DFT results

Calculations on ScInN2 in R-3m with revPBE yield a conduction-band effective mass of 0.71 mₑ.
With GLLB-SC, we obtain for trigonal barium magnesium niobium oxide in #164 a conduction-band effective mass of 0.93 mₑ.
Calculations on hexagonal Cs3AuS (cesium gold sulfide) in #194 with DFT-r2SCAN yield a conduction-band effective mass of 0.60 mₑ.
With DFT-PBEsol, we obtain for monoclinic Ba3Al2ZrO8 (barium aluminum zirconium oxide) in #8 (cell parameters taken from Ba3Al2TiO8) a conduction-band effective mass of 0.79 mₑ.
Calculations on rhombohedral Li7SbO6 in #146 with RPBE yield a conduction-band effective mass of 0.67 mₑ.
With DFT-PBEsol, we obtain for orthorhombic Cd2SSe in #24 (under biaxial strain of -2% in the (001) plane) a conduction-band effective mass of 0.08 mₑ.
With DFT-PBEsol, we obtain for perovskite caesium cadmium fluoride a conduction-band effective mass of 0.40 mₑ.
Calculations on hexagonal CdZnS2 (cadmium zinc sulfide) in #186 (under biaxial strain of +1% in the (10-10) plane) with GLLB-SC yield a conduction-band effective mass of 0.18 mₑ.